With LDA, we obtain for a freestanding sheet of VPBr (remark: doubtful: the smearing may have much effect on the result) a magnetization M of 0.00 μB/atom.